NiPt (No. 156) by PBEsol -> lattice constant a 2.674 Å, lattice constant c 12.64 Å, density 16.16 g/cm³, mean distance to the nearest neighbour 2.535 Å, shortest distance between two atoms 2.417 Å
La4Rh3 (I-43d), neutral Rh interstitial, 28-atom cell by HSEsol (remark: doubtful: the average over energy may be far from the value at the Fermi level itself, and can even change the other way) -> density of states within about 0.4 eV of the Fermi level 0.468 states/eV per atom